[MACE-MPA-0 (machine-learned potential)] Pd2Si in P-62m, (10-10) surface, 17.0 Å film: surface energy = 1.42 J m-2
[r2SCAN meta-GGA] Ti3MoN2 in Imm2, (100) surface, 6.2 Å film: surface energy = 1.98 J m-2
[DFT (PBE)] ZrOSe in P4/nmm, No. 129, (100)-oriented surface, film thickness 7.3 Å (remark: doubtful: it includes the strain energy of another functional's geometry): surface energy = 0.78 J m-2
[vdW-DF-cx] wurtzite AlN in P6_3mc, No. 186, (11-20)-oriented surface, film thickness 9.4 Å (remark: doubtful: it includes the strain energy of another functional's geometry): surface energy = 2.76 J m-2
[DFT-LDA] IrNi2Cu in Pmmm, No. 47, (110)-oriented surface, film thickness 6.4 Å (remark: doubtful: it includes the strain energy of another functional's geometry): surface energy = 2.78 J m-2
[RPBE] Mg2SSe in R-3m, (11-20) surface, 3.8 Å film: surface energy = 0.48 J m-2
[PET-MAD-S 1.6 (machine-learned potential)] AuCuSn2 in P-3m1, (11-20) surface, 4.3 Å film: surface energy = 0.76 J m-2
[DFT (PBEsol)] InGaO3 in R-3, No. 148, (0001)-oriented surface, film thickness 9.4 Å: surface energy = 1.17 J m-2
[PET-MAD-S 1.6 (machine-learned potential)] CuInSSe in R3m, No. 160, (11-20)-oriented surface, film thickness 4.0 Å: surface energy = 0.32 J m-2
[PET-MAD-S 1.6 (machine-learned potential)] ScInAlN3 in P3m1, (11-20) surface, 4.7 Å film: surface energy = 2.62 J m-2
[PW91] BaSbBr in Fdd2, No. 43, (010)-oriented surface, film thickness 5.1 Å: surface energy = 0.28 J m-2
[r2SCAN meta-GGA] Hf2VRh in P4/mmm, No. 123, (110)-oriented surface, film thickness 4.5 Å (remark: doubtful: it includes the strain energy of another functional's geometry): surface energy = 1.92 J m-2
[MACE-MPA-0 (machine-learned potential)] K4ZnP2 in R-3m, No. 166, (11-20)-oriented surface, film thickness 5.7 Å: surface energy = 0.23 J m-2
[MACE-MPA-0 (machine-learned potential)] Co2PdNi2 in I4mm, No. 107, (110)-oriented surface, film thickness 5.3 Å: surface energy = 2.03 J m-2
[EAM (force field)] ordered W0.75Mo0.25 in Immm, No. 71, (010)-oriented surface, film thickness 6.8 Å: surface energy = 2.46 J m-2
[PET-OMAD-S (machine-learned potential)] PdNiSi2 in Pmn2_1, No. 31, (010)-oriented surface, film thickness 5.4 Å: surface energy = 1.79 J m-2
[EAM (force field)] TiAu3 in I4/mmm, No. 139, (100)-oriented surface, film thickness 8.5 Å: surface energy = 1.08 J m-2
[DFT (PBEsol)] AlBNSb in P3m1, (11-20) surface, 3.4 Å film: surface energy = 0.40 J m-2
[optB88-vdW] CuPt-ordered In0.5Al0.5P in R3m, No. 160, (11-20)-oriented surface, film thickness 8.1 Å (remark: doubtful: it includes the strain energy of another functional's geometry): surface energy = 0.85 J m-2
[r2SCAN meta-GGA] tetragonal LaC2 in I4/mmm, (001) surface, 16.3 Å film: surface energy = 0.92 J m-2
[PBE+D3] ZnSiN2 in R3m, No. 160, (11-20)-oriented surface, film thickness 9.3 Å (remark: doubtful: it includes the strain energy of another functional's geometry): surface energy = 1.30 J m-2
[DFT (PBE)] alpha-Li2O, (110)-oriented surface, film thickness 14.7 Å: surface energy = 0.92 J m-2
[DFT (PBE)] ScVMnCo in P4mm, No. 99, (110)-oriented surface, film thickness 4.1 Å (remark: doubtful: it includes the strain energy of another functional's geometry): surface energy = 1.85 J m-2
[r2SCAN meta-GGA] LaYO3 in P3m1, No. 156, (11-20)-oriented surface, film thickness 9.5 Å (remark: doubtful: it includes the strain energy of another functional's geometry): surface energy = 1.24 J m-2
[DFT (PBE)] NaCl-type CdS, (001)-oriented surface, film thickness 13.5 Å (remark: doubtful: it includes the strain energy of another functional's geometry): surface energy = 0.19 J m-2
[r2SCAN meta-GGA] NiAg3 in Pm-3m, (111) surface, 6.8 Å film (remark: doubtful: it includes the strain energy of another functional's geometry): surface energy = 1.06 J m-2
[MACE-MPA-0 (machine-learned potential)] Ni3Sn2Sb2 in C2/m, No. 12, (001)-oriented surface, film thickness 10.4 Å: surface energy = 0.61 J m-2
[DFT (PBE)] Cd2PCl in P3m1, No. 156, (11-20)-oriented surface, film thickness 4.3 Å (remark: doubtful: it includes the strain energy of another functional's geometry): surface energy = 0.15 J m-2
[PBEsol+D3(BJ)] SnSi2CGe2 in P3m1, No. 156, (11-20)-oriented surface, film thickness 5.7 Å (remark: doubtful: it includes the strain energy of another functional's geometry): surface energy = 1.38 J m-2
[EAM (force field)] Fe2PtPd in Pmmm, (110) surface, 6.5 Å film: surface energy = 2.00 J m-2
[DFT (PBEsol)] Ti3MoSi2C6 in C2, (100) surface, 9.7 Å film: surface energy = 1.60 J m-2
[DFT (PBE)] TiNbGe2 in Cmmm, (010) surface, 9.4 Å film (remark: doubtful: it includes the strain energy of another functional's geometry): surface energy = 1.06 J m-2